At the DFT-r2SCAN level, rhombohedral MgPt2Zn2Ga2(11-20) [No. 166] (film 10.8 angstroms in thickness) shows a surface energy of 1.17 J/m².

At the DFT-HSE06 level, tetragonal BaAu2Si(1 1 0) [No. 141] (film 3.8 angstroms in thickness) shows an electron affinity of 3.10 eV.

According to PET-OMat-S (machine-learned potential), orthorhombic LaPtAuAl5 [No. 44] (remark: without LO-TO splitting) has a highest zone-center phonon frequency of 427 cm⁻¹.

According to DFT-r2SCAN, BaSrCdAs2 [Cmc21] has a lattice constant a of 4.547 Å, a lattice constant b of 17.66 Å and a lattice constant c of 7.631 Å.

At the MS-PBEl level, a substitutional Zr impurity at the Hf site (ZrHf) in orthorhombic HfNb2P [No. 63] (sublattice concentration 1/6) shows a density of states within about 0.4 eV of the Fermi level of 0.496 states/eV per atom.

At the DFT-PBEsol level, a substitutional Bi impurity at the Pt site (BiPt) in cubic PtSbTe [No. 198] (sublattice concentration 1/8) shows a density of states within about 0.4 eV of the Fermi level of 0.445 states/eV per atom.

According to BEEF-vdW, rhombohedral Ba4Zn2In(10-11) [No. 166] (film 9.8 angstroms in thickness) has a work function of 2.38 eV.

According to optPBE-vdW, PdSnF6 [P-31c] (remark: doubtful: the average over energy may be far from the value at the Fermi level itself, and can even change the other way) has a density of states within about 0.4 eV of the Fermi level of 0.620 states/eV per atom.

At the DFT-r2SCAN level, As substituting for Se in CuAl2Se4 [I-42m] (1 in 20) shows a density of states within about 0.4 eV of the Fermi level of 0.457 states/eV per atom.

At the DFT-HSE06 level, orthorhombic Ba3CaMg(0 1 0) [No. 63] (film 12.1 angstroms in thickness) shows a density of states within about 0.2 eV of the Fermi level of 1.200 states/eV per atom.

According to DFT-HSE06, a (010) surface slab of FeCo5 (about 10 Å thick, with nickel in place of the outermost cobalt) has a density of states within about 0.2 eV of the Fermi level of 0.325 states/eV per atom, a spin polarisation near the Fermi level of -58.40 % and a largest spin moment on one atom of 3.212 μB.

According to vdW-DF2, the neutral Ta vacancy (VTa) in rhombohedral YTa2Ni9 [No. 166] (36 atoms per supercell, pure elements as reference) (remark: doubtful: it includes the strain energy of another functional's geometry) has a formation energy of 0.94 eV.

According to r²SCAN+rVV10, a substitutional Pd impurity at the Ru site (PdRu) in hexagonal Ru2B3 [No. 194] (6.25% Pd substitution) has a density of states within about 0.4 eV of the Fermi level of 0.215 states/eV per atom.

According to DFT-r2SCAN, the (11-20) surface plane of hexagonal CsNiBr3 (cesium nickel tribromide) [No. 194] (film 11.1 angstroms in thickness) has a largest spin moment on one atom of 1.553 μB.

According to HSEsol, monoclinic Sc4GeO8(1 0 0) [No. 12] (film 10.1 angstroms in thickness) has a calculated band gap of 5.62 eV.

According to PET-OMat-S (machine-learned potential), Co3IrAl2Ga2 [Pmmm] has a formation energy of -0.48 eV per atom.